{"compound": "the aqueous reaction HCl + Ga(OH)2(SbH2)(H2O) → GaCl(OH)2(H2O) + SbH3", "system": "undissociated molecules at 1 mol/L in pure water, no explicit solvent", "method": "r2SCAN-D4/SMD//B3LYP-D4", "remark": "checked against only a few measurements", "Gibbs free energy of reaction at 25 °C [kJ mol⁻¹]": -63.9}
{"compound": "otherwise adsorbate-free Si(001)-(2×1) capped by one monolayer of Ge", "system": "reaction Si2H5* → SiH2* + SiH3* (decomposition of an adsorbed fragment; the group's SiH3 moves to a surface Ge atom that is three or more bonds from its site, and its Si atom bonds to a surface Ge atom that is two bonds from its site) at the two atoms of one dimer (Ge-Si2H5 and Ge-H), 2.36 nm² cell", "method": "RPBE//r2SCAN+rVV10", "remark": "r2SCAN+rVV10 missed its lab check on barriers; a lower path may exist; a state with two lone dangling bonds may have a lower, spin-polarized form", "activation energy [eV]": 2.48, "reverse activation barrier E_a(rev) [eV]": 1.89}
{"compound": "alpha-quartz SiO₂", "system": "point defect Cᵢ, net spin 1 μB at charge -1 and 0 μB at charge -2", "method": "HSE", "remark": "such values missed their lab check", "photoluminescence linewidth at 0 K for recombination of a valence-band hole with the defect in charge state -2 [eV]": 0.71}
{"compound": "clean TiN(100) slab", "system": "intact adsorbed hexafluorobutadiene, coverage 0.86 per nm²", "method": "r2SCAN on r2SCAN+rVV10 geometries", "remark": "partly dissociated, with a bond stretched by over 18%; at best metastable, as a reacted form is lower", "WF after adsorption [eV]": 4.29}
{"compound": "amorphous oxide with a metal composition of In:Ga:Zn = 2:1:1", "system": "O atom (bonded to 2 In and 1 Ga; 2.85 Å from the defect) at an O vacancy holding one H (charge -1; as H on metal; the missing O was bonded to 3 In and 1 Ga; nearest metals In at 1.8 Å, In at 2.4 Å, Ga at 2.6 Å, In at 3.5 Å and In at 3.6 Å)", "method": "LAK on r2SCAN geometries", "remark": "such values missed their lab check; a learned potential made the glass; it may ionize in a larger cell; metals trap two of the electrons, and in HSE06 such forms are almost never as stable as charge +1; includes a lasting rearrangement of the glass", "¹⁷O quadrupole coupling C_Q (eQV_zz/h) [MHz]": 4.52}
{"compound": "amorphous HfOF2", "system": "reaction Hf* + 4 F* + HBr(g) → Hf vacancy + HfF3Br(g) + HF(g) at a top Hf atom (originally bonded to 6 F), 1.39 nm² cell", "method": "r2SCAN+rVV10", "remark": "this method missed its lab check on which materials etch; one site of one small amorphous model", "energy of the overall reaction per atom removed [eV]": 3.13}
{"compound": "monoclinic ZrO₂", "space_group": "P2₁/c", "system": "point defect Sb_Zr, charge 0, spin 1/2, about C1 symmetry, nucleus: O with 3 Zr at 2.15 to 2.23 Å and 1 Sb at 2.30 Å, 2.3 Å from the atom with the most spin", "method": "r2SCAN on HSE06 geometries", "remark": "this charge is never the stable one; in a test radical the isotropic part was over 25% off the all-electron value", "a_iso(¹⁷O) [MHz]": -95.8, "¹⁷O anisotropic HFCC A_aniso (A∥ = A_iso + 2A_aniso) [MHz]": -19.1}
{"compound": "gas-phase dissociative ionization e⁻ + Ru(C2Me2)(CO)3 → Ru(C2Me2)(CO)2⁺ (rearranged) + CO + 2 e⁻", "system": "C2Me2: 2-butyne", "method": "ωB97M-V//ωB97X-D3(BJ)", "remark": "not checked against measurements; far from the other functionals", "0 K thermochemical threshold energy [eV]": 8.35}
{"compound": "gaseous TiCl(OMe)3", "system": "name: chlorotrimethoxotitanium", "method": "binary-encounter-Bethe (BEB) theory on Hartree-Fock orbitals with an ωB97M-V threshold", "remark": "not checked against measurements; Hartree-Fock's electronic state may differ from DFT's", "k_iz (Maxwellian, T_e = 2 eV) [m³/s]": 2.9e-16, "k_iz (Maxwellian, T_e = 3 eV) [m³/s]": 2.7e-15, "k_iz (Maxwellian, T_e = 5 eV) [m³/s]": 2e-14, "k_iz (Maxwellian, T_e = 10 eV) [m³/s]": 1.1e-13}
{"compound": "BN", "space_group": "F-43m", "system": "point defect Al_B, neutral", "method": "r²SCAN", "Al off-site displacement Δr [Å]": 0.00}
{"compound": "fragmentation of adsorbed SiBrN(CH₃)₂ into N(CH₃)₂ and SiBr adspecies on Si-terminated t-MoSi₂(112)", "method": "optB88-vdW//rev-vdW-DF2", "remark": "not checked against measurements; the surface itself rearranges", "ΔE_rxn (species adsorbed separately) [eV]": 0.08}
{"compound": "neutral He atom interacting with a neutral Kr atom in vacuum", "system": "lowest electronic state found, positive if the Kr end is positive", "method": "scalar-relativistic r2SCAN", "electric dipole moment μ(r = 0.07 Å) [D]": 1.02, "electric dipole moment μ(r = 0.1 Å) [D]": 0.49, "electric dipole moment μ(r = 0.125 Å) [D]": 1.67, "electric dipole moment μ(r = 0.15 Å) [D]": 2.90, "electric dipole moment μ(r = 0.2 Å) [D]": 3.24, "electric dipole moment μ(r = 0.25 Å) [D]": 3.15}
{"compound": "monoclinic HfO2", "space_group": "P21/c", "system": "S on O's site, charge +1, spin 1/2, on the O site with 3 Hf at a mean 2.08 Å, about C1 symmetry, nucleus: S with 2 O at 2.35 to 2.58 Å and 4 Hf at 2.43 to 2.89 Å, part of the defect and with the most spin", "method": "PBEsol on HSE06 geometries", "remark": "this charge is never the stable one; the isotropic part lacks core polarization", "isotropic component of the sulfur-33 hyperfine interaction [MHz]": 25.5, "anisotropic ³³S hyperfine parameter b (A∥ = a + 2b) [MHz]": 52.7}
{"compound": "amorphous In-Zn oxide (In:Zn = 1:3)", "system": "Zn atom (bonded to 5 O; 2.57 Å from the defect) at interstitial H (charge +1; as a hydroxyl; nearest metals Zn at 2.3 Å, Zn at 2.4 Å, Zn at 2.4 Å, Zn at 2.6 Å and Zn at 2.6 Å)", "method": "LAK on r2SCAN geometries", "remark": "such values missed their lab check; a learned potential made the glass", "C_Q(⁶⁷Zn) [MHz]": -26.9}
{"compound": "reaction Ru(CO)5(g) + 3 [AlH(CH3)2]2(g) → RuAl6(s) + 5 CO(g) + 6 CH3(g) + 6 CH4(g)", "method": "ωB97M(2) with measured sublimation enthalpies and rev-vdW-DF2's formation energy of the solid", "remark": "the same calculation in ωB97M-V missed its lab check", "change in enthalpy on reaction, ΔH, at 298 K [eV]": 9.16}
{"compound": "gas-phase reaction BiH2Et → BiH + C2H6", "method": "CCSD(T)//PBE0-D3(BJ)", "remark": "not checked against measurements; a structure keeps a stray imaginary mode; the products need a change of spin", "one-step enthalpy of the transition state relative to the reactants at 298 K [kJ mol⁻¹]": 145.5}
{"compound": "gas-phase dissociative ionization e⁻ + ScEtCl2 → ScCl2 + C2H5⁺ + 2 e⁻", "method": "B2GP-PLYP-D3(BJ)//ωB97X-D3(BJ)", "remark": "not checked against measurements", "0 K thermochemical threshold energy [eV]": 11.10}
{"compound": "clean W(110)", "system": "reaction [C6H5N]H* + Ta(NtBu)(NMe2)3 → [C6H5N]Ta(NtBu)(NMe2)2* + HNMe2 (Ta(NtBu)(NMe2)3 = (tert-butylimido)tris(dimethylamido)tantalum) at a full inhibitor layer of aniline (bound by aniline → C6H6N* + ½ H2; 2.0 per nm²), 1.48 nm² cell, gas at 10 Pa", "method": "transition-state theory on rev-vdW-DF2//r2SCAN+rVV10", "remark": "not checked against measurements; with estimated vibrations", "log10 k_fwd (k_fwd in s⁻¹, adsorbed reactant) at 250 °C": 1.4}
{"compound": "clean Ru(0001)", "system": "bis(2,4-dimethylpentadienyl)ruthenium adsorbed on a full inhibitor layer of aniline (bound by aniline → C6H6N* + ½ H2; 1.9 per nm²), 1.57 nm² cell, gas at 10 Pa", "method": "transition-state theory on rev-vdW-DF2//r2SCAN+rVV10", "remark": "not checked against measurements; with estimated vibrations", "log10(equilibrium coverage) of the molecularly adsorbed species at 250 °C, as a fraction of sites and with reactions neglected": -7.1}
{"compound": "p(2×1)-O/Mo(110) (0.5 ML, threefold hollow)", "system": "Mo atom (in F4Mo; bonded to 4 F, and to 2 O of the surface) of reacted MoF6 (split into F4Mo (on Mo and O) and 2 × F (on Mo)), coverage 0.89 per nm²", "method": "RPBE ΔSCF on r2SCAN+rVV10 geometries", "remark": "not checked against measurements; other products may be lower; less sure for a transition metal in a compound", "Mo 3d5/2 BE shift from Mo with 6 bonded F neighbors in MoF₆ vapor (WF of the adsorbate-free surface added) [eV]": -7.58}
{"compound": "adsorbate-free anatase TiO₂(101)", "system": "ordered monolayer of the phosphonic acid C10H6F17O3P (R-PO(OH)2 → RPO3H* + H*, R = 1H,1H,2H,2H-perfluorodecyl, H* on a surface anion), 2.58 molecules per nm², 1 per cell", "method": "rev-vdW-DF2", "number of gauche defects in the chains [per cell]": 0, "average number of bonds between adsorbate and surface, N_b [per molecule]": 2, "average O(molecule)–Ti(surface) bond distance [Å]": 2.04}
{"compound": "gas-phase ion-pair formation e⁻ + (CH2SiCl2)2 → C2H3Cl4Si2⁺ (SMILES Cl[Si]1(Cl)[CH][Si](Cl)(Cl)C1) (rearranged) + H⁻ + e⁻", "system": "parent molecule: 1,1,3,3-tetrachloro-1,3-disilacyclobutane", "method": "r2SCAN-D4//ωB97X-D3(BJ)", "remark": "not checked against measurements", "0 K thermochemical threshold energy [eV]": 11.91}
{"compound": "amorphous oxide with a metal composition of In:Ga:Zn = 4:2:3", "system": "Ga atom (bonded to 4 O; 3.03 Å from the defect) at an O vacancy holding two H (charge 0; as two H on metals; the missing O was bonded to 3 In; nearest metals In at 2.0 Å, In at 2.2 Å, In at 2.3 Å, Ga at 3.0 Å and Zn at 3.1 Å)", "method": "r²SCAN", "remark": "not checked against measurements; a learned potential made the glass; with the core hole its sign may differ", "initial-state chemical shift of the Ga 1s binding energy from its mean in the defect-free film [eV]": -0.49, "initial-state ΔBE(Ga 1s) vs. the same atom without the defect [eV]": 0.04}
{"compound": "reaction H2* + I* → HI* + H* on Si-terminated TiSi(210) (axes b < c < a)", "method": "optB88-vdW//rev-vdW-DF2", "remark": "not checked against measurements", "ΔE_rxn (species adsorbed separately) [eV]": 1.08}